Computed values

amorphous SiO2 with 4.1 OH per nm², butanethiol adsorbed, 1.45 nm² cell; transition-state theory on HSE06-D3(BJ)//r²SCAN+rVV10 (remark: not checked against measurements; one patch of a glass that a learned potential made; the slab has a lower form); Arrhenius activation energy of molecular desorption (250 °C): 0.91 eV; log10 of the rate constant of molecular desorption in s⁻¹ (150 °C): 6.5; log10 of the rate constant of molecular desorption in s⁻¹ (250 °C): 8.6; log10 of the rate constant of molecular desorption in s⁻¹ (350 °C): 10.0; log10 of the rate constant of molecular desorption in s⁻¹ (450 °C): 11.0
wurtzite AlN with Mg on 4.17% of the cation sites and Ti on 4.17% of the cation sites, stress-free, one quasi-random Al44Mg2Ti2N48 cell; r2SCAN; static permittivity perpendicular to c (at fixed strain): 8.13; static permittivity along c (at fixed strain): 9.81
IrH(PF3)4/purge/Al(N(CH3)2)3/purge/H2/purge sequence for thermal ALD of IrAl on Al/Ir-terminated IrAl(110), doses: 10 Pa for 2 s then 100 Pa for 10 s then 100 Pa for 10 s, with 5 s purges; a mean-field microkinetic model on optB88-vdW//rev-vdW-DF2 (worse than guessing on published processes) (remark: this model missed its lab check; growth from the precursor alone may be false; the cycles deposit an excess of the co-reactant's metal, with solid AlP favoured; not yet steady); net Al growth per cycle (400 °C): 1.8 atoms/nm²; net Ir growth per cycle (400 °C): 0.00 atoms/nm²
H-covered Si(100)-p(2×1) with all dimers doubly occupied (one H per dimer Si), O atom (in O3Ru; bonded to Ru, and to 2 Si of the surface; one of 2 alike) of reacted RuO4 (split into O2Ru (on Si) and 2 × O (on Si)), surface coverage 0.85 nm⁻²; r²SCAN ΔSCF on r²SCAN+rVV10 geometries (remark: its lab check passed, but had no case like this; other products may be lower); core-level O 1s binding energy (from the vacuum level of the adsorbate-free surface, calibrated to one measured line): 536.28 eV
gaseous Si(OH)2, name: dihydroxosilicon; binary-encounter-Bethe (BEB) theory on Hartree-Fock orbitals with an ωB97M-V threshold (remark: not checked against measurements); peak total electron-impact ionization cross section: 6.37 Å²; electron energy at the peak of the ionization cross section: 80 eV
gas-phase ion-pair process e⁻ + GeCl(OH)3 → GeCl(OH)2⁺ + OH⁻ + e⁻; PBE0-D3(BJ)//ωB97X-D3(BJ) (remark: not checked against measurements); thermochemical threshold energy at 0 K: 10.61 eV
sigma-Ta2Al (P42/mnm); r²SCAN+rVV10//rev-vdW-DF2 (remark: not checked against measurements); harmonic free energy of formation at 200 °C: -0.271 eV/atom; harmonic free energy of formation at 300 °C: -0.266 eV/atom; harmonic free energy of formation at 400 °C: -0.261 eV/atom
gaseous MoS3, name: molybdenum trisulfide; PBE0-D3(BJ)//ωB97X-D3(BJ) (remark: not checked against measurements; the double hybrid and the other functionals disagree); adiabatic ionization energy (the cation is rearranged): 8.35 eV